Computed values

r2SCAN+rVV10 predicts that K(Mo) in 2H-MoTe₂ (space group #194) has a K–Te nearest-neighbour bond length for charge -2 of 3.00 Å and a potassium displacement from the lattice site in the -2 charge state of 0.06 Å.